Simulation summary

According to HSE, Zr2Fe8Si3Ge (space group Amm2) (remark: doubtful) has a mixing enthalpy with respect to P42/mnm ZrFe₄Si₂ and P42/mnm ZrFe₄Ge₂ of 0.455 meV per atom.